First-principles data

We ran r2SCAN meta-GGA on ScPtPdIn (F-43m) ((111) biaxial strain, ε = -3.6%) and found that its lattice constant a is 6.463 Å, its density is 11.39 g/cm³, its mean distance to the nearest neighbour is 2.747 Å, its shortest distance from Pd to its first shell of neighbours is 2.742 Å, its longest distance from Pd to its first shell of neighbours is 2.962 Å and its strain normal to the (111) plane is 3.701 %. When Ba₄BiTaO₈ (Cmmm) is calculated with SevenNet-0+D3(BJ) (machine-learned potential) (remark: without LO-TO splitting), the highest zone-center phonon is 769 cm⁻¹.